{"compound": "AgSe", "system": "(110) film, about 10 Å thick, with S for the outermost Se", "method": "GGA-PBEsol", "WF [eV]": 6.00}
{"compound": "ZnSiPAs(010)", "space_group": "#9", "system": "thickness t = 11.6 Å", "method": "GGA-PBEsol", "surface energy per unit area [J m⁻²]": 0.85}
{"compound": "SnSb2Te4", "system": "sheet", "method": "optB88-vdW", "theoretical widest band gap in the vicinity of the Fermi level [eV]": 0.650, "theoretical gap between the highest occupied and lowest unoccupied levels [eV]": 0.650}
{"compound": "Fe₂Co(100)", "space_group": "#69", "system": "thickness t = 7.0 Å", "method": "DFT-LDA", "theoretical electronic band gap [eV]": 0.00}
{"compound": "CsO3Cl", "space_group": "Pmn21", "system": "(100) surface, 6.6 Å film", "method": "GGA-PBEsol", "electron affinity χ [eV]": 1.05}
{"compound": "GaAl₃PSb₂As", "space_group": "#6", "method": "GGA-PBE", "VRH shear modulus G [GPa]": 34.79, "aggregate Young's modulus Y (VRH) [GPa]": 87.05, "highest zone-center phonon frequency of the computed cell [1/cm]": 390.4, "GaAl₃PSb₃–GaAl₃PAs₃ mixing energy (Amm2 endmembers as reference) [meV per atom]": 21.20}
{"compound": "Tl₂AlInSe₄(100)", "space_group": "#121", "system": "thickness t = 8.0 Å", "method": "HSE06@PBE", "theoretical direct gap Eg,dir [eV]": 1.721}
{"compound": "TiMoAl₄(100)", "space_group": "#10", "system": "thickness t = 12.2 Å", "method": "GGA-PBE", "WF [eV]": 4.14}